Simulation summary

Compound & Symmetry & Functional & Calculated band gap [eV] \\
\hline
monoclinic RbSc5Se6Te2 & Cm & M06-HF & 6.45 \\
tetragonal Cu12NbTi2 & I4/m & HSE06 & 0.00 \\